Simulation summary

| compound | case | method | remark | thermodynamic threshold (T = 0 K) [eV] |
|---|---|---|---|---|
| ionizing electron–Zn(GeH<sub>3</sub>)Cl collision in the gas phase that yields the ZnCl cation, a neutral GeH<sub>3</sub> fragment and 2 free electrons | - | B2GP-PLYP-D3(BJ)//ωB97X-D3(BJ) | not checked against measurements | 11.90 |
| electron-induced dipolar dissociation of gaseous BH<sub>2</sub>(CO) into H⁻ and BH(CO)⁺ | - | r²SCAN-D4//ωB97X-D3(BJ) | not checked against measurements | 12.47 |
| gas-phase ion-pair formation e⁻ + Si(O)Me → SiO⁻ + CH3⁺ + e⁻ | - | ωB97M-V//ωB97X-D3(BJ) | not checked against measurements | 10.59 |
| dissociative electron capture by gaseous Si(O)H<sub>2</sub> to give Si(O)H⁻ and atomic hydrogen | - | PBE0-D3(BJ)//ωB97X-D3(BJ) | not checked against measurements | 1.44 |
| the gas-phase ion-pair formation e⁻ + SiFBr2I → SiFBr2⁺ + I⁻ + e⁻ | - | CCSD(T)//ωB97X-D3(BJ) | not checked against measurements | 8.02 |
| gas-phase dissociative ionization e⁻ + PhCF3 → Ph⁺ + CF3 + 2 e⁻ | parent molecule: trifluoromethylbenzene | ωB97M-V//ωB97X-D3(BJ) | - | 12.88 |
| electron-induced dipolar dissociation of gaseous LuCl<sub>2</sub> into Cl⁻ and LuCl⁺ | - | r²SCAN-D4//ωB97X-D3(BJ) | not checked against measurements | 8.11 |
| gas-phase ion-pair formation e⁻ + Ta(NtBu)H → Ta(NtBu)⁺ + H⁻ + e⁻ | - | CCSD(T)//ωB97X-D3(BJ) | not checked against measurements; a ground state's spin is unsure; lacks the spin-orbit correction | 8.71 |
| dissociative electron capture by gaseous CBrI<sub>2</sub> to give CBrI⁻ and atomic iodine | - | CCSD(T)//ωB97X-D3(BJ) | not checked against measurements | -0.33 |
| electron ionization of gaseous YCl<sub>3</sub>(C<sub>2</sub>H<sub>4</sub>) with neutral loss of YCl<sub>3</sub> to leave C<sub>2</sub>H<sub>4</sub>⁺ and 2 free electrons | - | PBE0-D3(BJ)//ωB97X-D3(BJ) | not checked against measurements | 11.01 |
| gas-phase dissociative electron attachment e⁻ + PH2(tBu) → PH2⁻ + tBu | - | B2GP-PLYP-D3(BJ)//ωB97X-D3(BJ) | not checked against measurements | 1.60 |
| dissociative electron attachment to gas-phase GeF<sub>2</sub>(NH<sub>2</sub>) forming NH<sub>2</sub>⁻ and GeF<sub>2</sub> | - | PBE0-D3(BJ)//ωB97X-D3(BJ) | not checked against measurements | 0.87 |